Computed values

Task: estimate the PBE result for hexagonal Zn3Na2As2Te [P63mc, #186].
Answer: cell volume per atom 24 Å3/atom

Q: What does r2SCAN give for Sc2Se3 [R-3]?
A: The cell volume per atom is 25 Å3/atom.